formula, symmetry, case, theory, formation energy of the unrelaxed defect [eV]
Rb2SnSi3O9, P63/m, "neutral Rb vacancy, Rb-rich", DFT-r2SCAN, 5.74